First-principles data

Within r2SCAN+D3(BJ), orthorhombic ordered K1.5Li0.5O [Ibam, No. 72] is found to have a conduction-band effective mass of 0.44 m₀. rhombohedral Cd2HgZnS4 (cadmium mercury zinc sulfide) [R3m, No. 160] was studied in PBEsol+U, where its conduction-band effective mass equals 0.08 m₀. Within PBEsol+D3(BJ), monoclinic HS2Sb [C2/m, No. 12] is found to have a conduction-band effective mass of 0.35 m₀. Within r2SCAN, hexagonal BaPdO3 (barium palladium oxide) [P63/mmc, No. 194] is found to have a conduction-band effective mass of 1.06 m₀. monoclinic BaCaS4Si [P21/m, No. 11] was studied in PBEsol, where its conduction-band effective mass equals 0.74 m₀. orthorhombic BeCd4SeTe4 [Imm2, No. 44] was studied in PBEsol, where its conduction-band effective mass equals 0.08 m₀. Within HSE06+D3(BJ), monoclinic Ga2In2SSeTe2 [Pm, No. 6] (remark: doubtful) is found to have a conduction-band effective mass of 0.30 m₀. Within SOGGA, Rb4HClBr2 [P2/m] (remark: doubtful) is found to have a conduction-band effective mass of 0.83 m₀. Within SCAN+rVV10, trigonal Rb2InScS4 (rubidium indium scandium sulfide) [P-3m1, No. 164] is found to have a conduction-band effective mass of 0.91 m₀. Within PBEsol+D3(BJ), cubic perovskite CsHgF3 [Pm-3m] (-1.2% biaxial strain in the (111) plane) is found to have a conduction-band effective mass of 0.33 m₀. Within r2SCAN+SOC, monoclinic HfPt2Se5Te [Cm, No. 8] is found to have a conduction-band effective mass of 0.84 m₀. tetragonal BrCs2N3 [P4/mbm, No. 127] was studied in revTPSS (remark: doubtful), where its conduction-band effective mass equals 0.72 m₀. tetragonal CuZn2AlS4 (copper zinc aluminum sulfide) [I-42m, No. 121] was studied in r2SCAN, where its conduction-band effective mass equals 0.22 m₀. Within AK13, tetragonal As3In6P2Sb [P-4m2, No. 115] is found to have a conduction-band effective mass of 0.06 m₀. Within r2SCAN, rhombohedral ordered MgS0.75Te0.25 [R3m, No. 160] is found to have a conduction-band effective mass of 0.27 m₀. Cs2NaAsBrCl5 [I4mm] was studied in r2SCAN, where its conduction-band effective mass equals 0.55 m₀.